Simulation summary

Formula, Space group, Method, Mean atomic volume [Å3/atom]
LaPt, #63, vdW-DF-cx, 24